Q: What does r2SCAN+D3(BJ) give for monoclinic Hf₂SnSe₄Te₂ [No. 12] (same cell size and shape as Hf₂TiSe₄Te₂)?
A: The mean distance to the nearest neighbour is 2.688 Å and the mean distance from the Sn site to its 6 nearest neighbours is 2.696 Å.

Q: What does r2SCAN+rVV10 give for Ti2TaMoS8 [Pmm2]?
A: The density of states within about 0.4 eV of the Fermi level is 0.370 states/eV per atom.

Task: estimate the r2SCAN0 result for ZnCuMo2O8 [P-1] (at 16 GPa).
Answer: calculated band gap 3.92 eV

Task: estimate the TPSS result for triclinic SrAg₂SiO₃Se [No. 1] (remark: doubtful: it includes the strain energy of another functional's geometry).
Answer: formation energy -1.61 eV per atom